We ran PBEsol0 on In2N3Sc (P-3m1) (-2.25% (0001) biaxial strain, out-of-plane dimension fixed) and found that its theoretical E_gap is 3.11 eV. We ran DD-PBE0 on Hf3S8Zr (P-3m1) and found that its theoretical E_gap is 1.72 eV.